| Crystal | Symmetry | Case | Functional | Remark | Result |
|---|---|---|---|---|---|
| gas-phase reaction Ru(C2H5)Cp(CO)2 + Si(OH)(NH2)3 → Ru(OSi(NH2)3)Cp(CO)2 + C2H6 | - | second reactant: a molecular model of a silanol on nitride; surface modeled: silicon nitride | transition-state theory with Eckart tunneling on ωB97M-V//ωB97X-D3(BJ) | not checked against measurements; another of the model's groups binds in the highest saddle, which may lie too low | log10 rate constant (cm3 molecule-1 s-1, 100 °C, high-P limit) -38.4; log10 rate constant (cm3 molecule-1 s-1, 200 °C, high-P limit) -34.1; log10 rate constant (cm3 molecule-1 s-1, 300 °C, high-P limit) -31.2; log10 rate constant (cm3 molecule-1 s-1, 400 °C, high-P limit) -29.1 |
| theta-aluminium oxide | - | Si_Al-Si_Al pair, charge -1, spin 1/2, on the Al site with 4 O at a mean 1.77 Å and the Al site with 6 O at a mean 1.93 Å, about Cs symmetry, nucleus: Al with 6 O at 1.84 to 1.98 Å, 3.23 Å from the atom with the most spin, mean of 2 alike | DD-PBE0 on HSE06 geometries | this charge is never the stable one | aluminum-27 nuclear quadrupole coupling eQV_zz/h -4.34 MHz; spin-up minus spin-down electron count in the atom's Voronoi cell 0.011 electrons |
| the reaction SiCH3* + H* → CH4* + Si* on Ni/Si-terminated NiSi(010) (axes b < a < c) | - | - | r²SCAN+rVV10//rev-vdW-DF2 | not checked against measurements | reaction energy with each species adsorbed separately 0.74 eV |
| zero-bias junction of FE Hf0.5Zr0.5O2(001) (Pca2_1) with Ti-terminated TiN(111) on both sides | - | 8 cation planes thick, ordered alloy, rock-salt TiN strained to fit the film, abrupt single-domain model, polarization counted from cubic fluorite, with Sc in place of all the outermost cations and 1/2 O removed for each outermost cation at its top interface, at the bottom electrode | spin-polarized r²SCAN+rVV10 on geometries relaxed without spin | the same calculation in r2SCAN+rVV10 missed its lab check; electrons in the film probably pin an interface's barrier; includes any change in the interface's bonding | ΔΦB for electrons (P away from electrode − P toward electrode) 0.41 eV |
| Si vacancy containing added H near the interface of HfO2 with the (001) face of Si | - | 3.1 Å beneath the top (001) surface of Si in contact with HfO2, interface 1 | hybrid DFT (HSE06) | one site in one model; includes a wider rearrangement of the stack; not checked against measurements | binding energy with respect to atomic H (positive = exothermic binding), q = 0 → 0 2.59 eV |
| w-aluminium nitride | - | Zr_Al-V_Al pair, charge +1, spin 3/2, about Cs symmetry, nucleus: Zr with 5 N at 1.96 to 2.93 Å, part of the defect, 4.45 Å from the atom with the most spin | r²SCAN on HSE06 geometries | the ground state is unsure; the isotropic part lacks core polarization; in a test radical the isotropic part was over 25% off the all-electron value | anisotropic component (A∥ − A_iso)/2 of the ⁹¹Zr hyperfine tensor -0.46 MHz |
| antiparallel bilayer of GaSe-type InS on ZrSe2 in AbC CbbC stacking | - | atomic planes listed from the bottom, A/B/C for anions, layers strained to share one in-plane unit cell | rev-vdW-DF2 | not checked against measurements; sensitive to the choice of valence shells | energy relative to AbC AccA stacking 79.25 meV per unit cell; van der Waals gap (distance between facing atomic planes) 3.603 Å |
| AsH3 adsorbate on a hydroxylated monoclinic HfO2(001) surface with a bridging OH coverage of 7.6 per nm² | - | molecularly adsorbed at 0.95 per nm² | r²SCAN+rVV10 | not checked against measurements | E_slab+ads − E_slab − E_ads,free -0.48 eV |
| Si0.5Ge0.5(100)-(2×1), with one Cl on each dimer atom | - | etch step Cl(g) → Cl (on the site's own Ge), with none of the surface's bonds parted, though Ge-Ge is stretched to 3.0 Å (the first reaction of Cl• near the Ge-Si dimer bond of (*Ge)2(*SiCl)GeCl), at a site where one Ge atom starts bonded to Cl at 2.16, Ge at 2.44, Ge at 2.45, Si at 2.47 Å, 1.22 nm² cell | rev-vdW-DF2//r²SCAN+rVV10 | r2SCAN+rVV10 missed its lab check on barriers; another bond may react more easily; its electronic state is in doubt; one random arrangement of the alloy; semilocal DFT tends to lower or remove radicals' barriers; the etchant has already bound at the start; the saddle may be that of another motion; without the halogen atom's spin-orbit coupling | relative energy of the transition state, with the separated reactants as zero -1.52 eV |
| La-doped cubic SrTiO3 (Pm-3m) with 6.25% of the Sr sites substituted (1.0×10²¹ cm⁻³) | - | periodic neutral impurities, r2SCAN lattice of the undoped host, spin-orbit coupling neglected | DFT (r2SCAN) | the same calculation in HSE06 missed its lab check; forms that distort the whole host were lower | calculated electron-induced band gap change in the pristine host (jellium model, equal carrier density) 0.088 eV; optical effective mass for the same electron doping modelled by a uniform neutralising background instead of dopants 0.740 m0; bare plasma frequency ωp of the dopant-free host with equally many electrons in jellium 1.40 eV |
| amorphous In-Ga-Zn oxide (In:Ga:Zn = 2:1:1) | - | In atom (bonded to 6 O at 2.10 to 2.36 Å), defect-free, quenched sample 8 | r²SCAN with semicore states | such values missed their lab check, which had only other elements; a learned potential made the glass | ¹¹⁵In quadrupolar coupling constant C_Q 136 MHz |
| a-InGaZnO4 (6.9 OH/nm²) | - | C atom (in a molecule with no bond to the surface; bonded to H, 2 C and Ru; one of 10 alike) of intact adsorbed RuCp2, 0.86 nm⁻² coverage | HSE06 ΔSCF on r²SCAN+rVV10 geometries | its lab check passed, but had no case like this; one small patch, and a learned potential made the glass; the surface is metastable, as it has a lower form | C 1s core ionization energy (relative to the vacuum level of the surface with no adsorbate, calibrated using one experimental peak) 289.71 eV |
| cubic BAs | F-43m | As on B's site, net spin 1 μB at charge +1 and 0 μB at charge 0 | DFT (r2SCAN) | such values missed their lab check | emission linewidth at 0 K for electron capture by the +1 charge state 0.09 eV; free-to-bound emission linewidth at 0 K (hole capture in charge state 0) 0.10 eV |
| initially clean bixbyite In2O3(111) after adsorption of 6.8 HCl/nm² | - | removal of one surface atom as H2O(g), 1.78 nm² slab cell | rev-vdW-DF2//r²SCAN+rVV10 | not checked against measurements; a rebuilt layer, which a real surface needn't reach; an upper bound | removal energy of the most easily removed site found, with surface species providing any ligands 1.24 eV |
| amorphous In-Zn oxide (In:Zn = 5:1) | - | Zn atom (bonded to 4 O; 3.57 Å from the defect) at an O vacancy holding two H (charge +2; as one H on metal and a hydroxyl; the missing O was bonded to 3 In; nearest metals In at 1.9 Å, In at 2.2 Å, In at 2.7 Å, In at 3.1 Å and In at 3.3 Å) | DFT (r2SCAN) | not checked against measurements; a learned potential made the glass; without the cell's charged background, about 0.2 eV higher per unit of positive charge; with the core hole its sign may differ | Zn 1s binding energy shift without final-state effects, relative to the Zn average in the defect-free film 0.02 eV; initial-state contribution to the Zn 1s binding energy shift, referenced to the same atom with no defect present -0.01 eV |
| dissociation of adsorbed C2H6 to adsorbed C2H5 and H on Sc/Si-terminated ScSi(010) (unit cell with c < a < b) | - | - | harmonic transition-state theory on rev-vdW-DF2 | this method missed its lab check on barriers | log10(kf/s⁻¹) at 200 °C 1.6; log10(kf/s⁻¹) at 300 °C 3.3; log10(kf/s⁻¹) at 400 °C 4.5; log10 of the reverse rate constant in s⁻¹ at 300 °C, per site at unit coverages 2.6; common logarithm of the reaction probability per molecule striking the surface from the gas at 300 °C -8.2 |
| dimer-reconstructed Ge(100)-(2×1) surface, each dimer atom capped by one H, after uptake of 0.8 HCl nm⁻² | - | reaction HCl(g) → HCl(surface, split or whole), 1.28 nm² slab cell | RPBE//r²SCAN+rVV10 | r2SCAN+rVV10 missed its lab check on metals; a rebuilt layer, which a real surface needn't reach | ΔEr averaged over coverage from 0 to this value -0.22 eV |
| amorphous Ga-Zn oxide (Ga:Zn = 1:5) | - | Ga atom (bonded to 4 O; 3.82 Å from the defect) at an O vacancy holding one H (charge +1; as H on metal; the missing O was bonded to 1 Ga and 3 Zn; nearest metals Zn at 1.9 Å, Ga at 2.0 Å, Zn at 2.0 Å, Zn at 2.4 Å and Zn at 3.1 Å) | DFT (r2SCAN) | not checked against measurements; a learned potential made the glass; without the cell's charged background, about 0.2 eV higher per unit of positive charge; with the core hole its sign may differ | Ga 1s binding energy shift without final-state effects, relative to the Ga average in the defect-free film 0.38 eV; initial-state contribution to the Ga 1s binding energy shift, referenced to the same atom with no defect present -0.08 eV |
| O3/m-ZrO2(-111), hydroxylated (terminal OH: 2.3 nm⁻², bridging OH: 2.3 nm⁻², H2O: 2.3 nm⁻²) | - | molecularly adsorbed at 0.75 per nm² | ωB97M-V//r²SCAN+rVV10 | not checked against measurements | E_slab+ads − E_slab − E_ads,free -0.43 eV |
| structurally distorted (100)-oriented cubic TaN with a bare surface | - | Se atom (in HSe; bonded to H, and to 2 Ta of the surface) of reacted H2Se (split into HSe (on Ta) and H (on N)), 0.65 nm⁻² coverage | r²SCAN ΔSCF on r²SCAN+rVV10 geometries | its lab check passed, but had no case like this; the thin slab distorts; the surface is metastable, as it has a lower form; the slab is probably too thin, so it may be 0.4 eV off; its calibration, in a metal, may not carry over; other products may be lower | EB(Se 3d5/2) (EF = 0, calibrated to one experimental line) 54.82 eV |
| the reaction CH3OH* → CH2OH* + H* on Ir(211) precovered with 1.6 (Cp) per nm² | - | 1.82 nm² cell | r²SCAN+rVV10//rev-vdW-DF2 | the same calculation in rev-vdW-DF2 missed its lab check on clean surfaces' barriers; the clean surface's cell may differ in width | ETS(covered) − ETS(clean), both relative to the gas phase 0.21 eV |
| ordered Hf0.5Zr0.5O2 | #7 | Ga_Hf-Ta_Hf pair, polar orthorhombic phase, Hf and Zr in alternate (001) planes, charge +1, spin 1/2, about C1 symmetry, nucleus: Ta with 7 O at 1.92 to 2.27 Å, part of the defect, 4.22 Å from the atom with the most spin | r²SCAN on HSE06 geometries | a lower, rearranged state exists | spin-up minus spin-down electron count in the atom's Voronoi cell 0.000 electrons |
| α-gallium(III) nitride | - | Be_Ga-Si_Ga pair, charge 0, Cs symmetry, local vibrational mode: the highest of 9, mainly a stretch of N-Si | HSE06 at r²SCAN's lattice | - | vibrational frequency in the harmonic approximation 817 cm^-1 |
| excess argon atom in a-TiSi | - | ensemble average over cells, no zero-point contribution | DFT (r2SCAN) | not checked against measurements; the chain of hops may not join up in DFT; for H in metallic glasses such barriers are mostly above the measured ones; a learned potential made the glass | Ea,perm per atom (Ar gas reference) 7.39 eV |
| reaction 2 [Al(CH3)2Cl]2(g) + NiCl2(g) → NiAl(s) + 3 Al(CH3)Cl2(g) + 5 CH3(g) | - | - | RPBE//rev-vdW-DF2 | this method missed its lab check, putting depositions too far uphill | reaction free energy at 200 °C with each gas at 1 bar 2.15 eV |
| amorphous In-Ga-Zn oxide (In:Ga:Zn = 1:4:1) | - | O atom (bonded to 1 In and 2 Ga at 1.81 to 2.07 Å), defect-free, quenched sample 5 | r²SCAN with semicore states | such values missed their lab check; a learned potential made the glass | ¹⁷O quadrupole coupling C_Q (eQV_zz/h) 4.76 MHz |
| rutile SnO2 | P42/mnm | interstitial Ag, in the lowest form on its migration path | hybrid DFT (HSE06) | the supercell may bias an open shell's anisotropy; not checked against measurements | lowest principal value of the elastic dipole tensor for q = +2, EF = E_VBM (positive = expansive) 12.0 eV; median eigenvalue of Pij for q = +2 and EF = Ev (positive = lattice expansion) 17.5 eV; largest eigenvalue of the defect force-dipole tensor at charge +2, with the Fermi level at the valence band edge (positive when the defect expands the lattice) 23.2 eV |
| NbO(OH)2-NHNbO(OH)2 + OH⁻ reaction in water (Nb–N cleavage, cluster model of an oxidized Nb nitride surface) | - | hydrolysis reaction, 3 additional explicit waters, etchant concentration 1 mol/L | LC-ωPBE-D3(BJ)/SMD//B3LYP-D4 | this method missed its lab check; the metal has fewer neighbors than in many solids, so may react far more easily than its film; the metal may hold too few waters; ωB97M-V's barriers on metals are below measured ones; forms with a further bridge, which can be much lower, were left out | Δ‡G at 25 °C (greatest increase from the reactants or any preceding local minimum) 26.8 kJ/mol; base-10 logarithm of the per-bond Eyring rate in s⁻¹ at 25 °C and an etchant concentration of 1 mol L⁻¹ 8.1 |
| am-Ga2O3 | - | Ga atom (bonded to 5 O; 3.78 Å from the defect) at an O vacancy holding two H (charge 0; as two H on metals; the missing O was bonded to 3 Ga; nearest metals Ga at 1.8 Å, Ga at 1.9 Å, Ga at 2.0 Å, Ga at 2.8 Å and Ga at 3.2 Å) | LAK on r²SCAN geometries | such values missed their lab check; a learned potential made the glass | gallium-71 quadrupolar coupling C_Q -15.8 MHz |
| gas-phase silyl group transfer between RhCl3 and SiHCl3 producing Rh(SiCl3)Cl2 and HCl | - | - | transition-state theory with Eckart tunneling on PBE0-D3(BJ)//ωB97X-D3(BJ) | not checked against measurements; a ground state's spin is unsure; overstated, as the saddle lies below the reactants | log10 rate constant (cm3 molecule-1 s-1, 100 °C, high-P limit) -9.6; log10 rate constant (cm3 molecule-1 s-1, 200 °C, high-P limit) -9.6; log10 rate constant (cm3 molecule-1 s-1, 300 °C, high-P limit) -9.6; log10 rate constant (cm3 molecule-1 s-1, 400 °C, high-P limit) -9.9 |
| a-InGaZnO (In:Ga:Zn = 2:1:3) | - | O atom (neighbours Ga at 1.85 Å (which has 4 O), Zn at 1.93 Å (4 O), Zn at 1.98 Å (4 O); 2.48 Å from the defect) at an O vacancy holding one H (charge -1; as H on metal; the missing O was bonded to 2 In and 1 Ga; nearest metals In at 1.9 Å, Ga at 1.9 Å, In at 2.4 Å, Zn at 2.6 Å and Zn at 3.3 Å) | DFT (r2SCAN) | such values missed their lab check; a learned potential made the glass; it may ionize in a larger cell; metals trap two of the electrons, and in HSE06 such forms are almost never as stable as charge +1 | ¹⁷O quadrupole coupling C_Q (eQV_zz/h) 4.79 MHz; asymmetry ηQ of the quadrupole coupling tensor 0.72 |
| the gas-phase abstraction Pt(MeCp)(CH3)3 + Br → Pt(MeCp)(CH2)(CH3)2 + HBr | - | - | ωB97X-D3(BJ) | - | distance between the C and H atoms of the reacting bond in the first reactant 1.10 Å; MBO of the reacting C–H bond in reactant 1 0.96; net charge on the Pt atom in reactant 1 by Hirshfeld partitioning 0.49 e; Hirshfeld charge q(C) at the first reactant's reaction site -0.22 e |